Computed values

Compound  Space group  Case  Functional  Nearest-neighbor distance of Cu at the dislocation core, charge state 0 [angstrom]  net atomic charge of Cu at the dislocation core from Löwdin population analysis, charge state 0 [e]  Lowest-energy site to core center distance (q = 0) [angstrom]  ΔV/V (Voronoi) of its most favorable site in the clean core (q = 0) [%]
GaAs  F-43m  Cu on Ga's site at the Ga core of the perfect 60° dislocation, Burgers vector 1/2⟨110⟩, line along ⟨110⟩, glide plane (111), core structure: glide set, with a 5/7 ring and a single period, one defect per 16.0 Å of line  r2SCAN  2.41  0.79  0.9  16.6